Relaxed structures from a DFT study of the reaction SiH3N(CH3)2* → SiH2N(CH3)2* + H* on Si-terminated Mo3Si(110) precovered with 3.7 N(CH3)2 per nm²

They can include metastable forms and reference structures, such as a clean host or a free molecule. Learned potentials proposed many of the starting structures, and made any amorphous part.

A slab (C10H30Mo48N5Si24), relaxed in rev-vdW-DF2 with the first 32 atoms held:
117
Lattice="11.9807 0 0 -3.9936 11.2955 0 0 0 25" pbc="T T F"
Si 5.99 0 6
Si 9.984 1.412 6
Si 1.997 2.824 6
Si 5.99 4.236 6
Si -1.997 5.648 6
Si 1.997 7.06 6
Si 5.99 8.472 6
Si -1.997 9.884 6
Mo 0.499 0.706 6.865
Mo 3.494 0.706 6.865
Mo -0.499 3.53 6.865
Mo 8.486 3.53 6.865
Mo 4.493 6.354 6.865
Mo 7.488 6.354 6.865
Mo 0.499 9.178 6.865
Mo 3.494 9.178 6.865
Mo 7.987 0.706 7.729
Mo 5.99 2.118 7.729
Mo 3.994 3.53 7.729
Mo 1.997 4.942 7.729
Mo 0 6.354 7.729
Mo -1.997 7.766 7.729
Mo 7.987 9.178 7.729
Mo 5.99 10.589 7.729
Mo 1.498 2.118 8.594
Mo 10.483 2.118 8.594
Mo 6.489 4.942 8.594
Mo 9.485 4.942 8.594
Mo 2.496 7.766 8.594
Mo 5.491 7.766 8.594
Mo -1.498 10.589 8.594
Mo 1.498 10.589 8.594
Si 0.006 0.018 9.437
Si 3.997 1.405 9.45
Si 8 2.835 9.434
Si -0.006 4.225 9.439
Si 4.003 5.651 9.442
Si -0.001 8.482 9.442
Si 3.982 9.867 9.434
Si 7.978 7.062 9.451
Mo 9.422 0.614 10.311
Mo 6.556 0.783 10.309
Mo 5.461 3.466 10.336
Mo 2.536 3.583 10.321
Mo 1.456 6.294 10.315
Mo -1.458 6.408 10.322
Mo -2.548 9.125 10.337
Mo 6.542 9.267 10.308
Mo 0.007 2.11 11.148
Mo 9.972 3.531 11.139
Mo 3.988 7.773 11.147
Mo 2.002 9.173 11.147
Mo 1.994 0.707 11.162
Mo 7.99 4.944 11.157
Mo 5.999 6.348 11.157
Mo -0.009 10.595 11.153
Mo 4.455 2.089 12.046
Mo 0.459 4.888 12.006
Mo 3.525 4.994 12.005
Mo -0.464 7.804 12.012
Mo 7.515 2.181 12.074
Mo 8.47 7.722 12.052
Mo 4.443 10.526 12.11
Mo 7.535 10.648 12.081
Si 6.026 0.067 12.678
Si 9.932 1.352 12.658
Si 6.039 8.544 12.674
Si 2.002 2.868 12.836
Si -1.974 5.677 12.837
Si 1.949 6.986 12.849
Si -1.991 9.855 12.844
Si 5.95 4.24 12.853
H 3.345 0.57 14.431
H 8.478 3.773 14.449
H 0.062 1.475 14.495
N 9.979 5.242 14.546
H 6.648 6.528 14.468
N 2.226 7.411 14.542
N 1.617 2.892 14.561
N 6.054 4.516 14.6
N -1.784 10.101 14.58
H 4.007 6.314 14.681
H 0.531 8.644 14.656
H 10.067 3.142 14.922
C 9.386 4.008 15.024
H 3.154 4.267 14.956
H 2.065 9.473 15.028
H 5.323 2.598 15.074
H -0.701 6.801 15.076
H 4.192 8.047 15.053
C 1.512 8.512 15.142
H 8.94 8.485 15.074
C 0.618 2.08 15.225
C 6.551 5.731 15.218
C 3.51 7.171 15.158
C -0.879 11.075 15.159
C 2.375 3.706 15.491
C -1.133 5.89 15.512
H 0.077 10.617 15.479
C 5.806 3.457 15.564
C -2.44 9.264 15.57
H 7.542 5.587 15.685
H -0.096 2.715 15.78
H -0.293 5.238 15.819
H 1.079 1.398 15.963
H 6.745 3.098 16.029
H 1.725 4.434 16.014
H 5.858 6.072 16.011
H 2.663 0.243 16.052
H 9.118 4.103 16.091
H 3.392 6.96 16.238
H 1.355 8.336 16.224
H -1.701 8.767 16.227
H -3.113 9.865 16.212
H 2.862 3.074 16.259
H 5.15 3.819 16.376
H -1.7 6.165 16.422
